Calculated properties

Crystal & Symmetry & Case & Method & Result \\
\hline
ordered Ge$_{0.1}$Si$_{0.9}$ & R3m, no. 160 & (0001) biaxial strain, ε = +1.5% & Tersoff (force field) & strain energy E$_s$ 5.880 meV/atom; average in-plane stress (tensile positive) 3.041 GPa \\
ordered Hf$_{0.6}$Ti$_{0.4}$N & R-3m, no. 166 & -2.25% (0001) biaxial strain, out-of-plane dimension fixed & PET-OMAD-S (machine-learned potential) & strain energy E$_s$ 20.44 meV/atom; average in-plane stress (tensile positive) -14.50 GPa \\
InGaNAs & R3m, no. 160 & -2% axial strain in the [0001] direction & SevenNet-l3i5 (machine-learned potential) & strain energy E$_s$ 2.823 meV/atom; uniaxial normal stress (compression negative) -2.337 GPa \\
ordered Sn$_{0.25}$Si$_{0.25}$Ge$_{0.5}$ & R3m, no. 160 & (0001) biaxial strain, ε = +1.6% & GFN1-xTB (tight binding) & strain energy E$_s$ 4.540 meV/atom; average in-plane stress (tensile positive) 1.749 GPa \\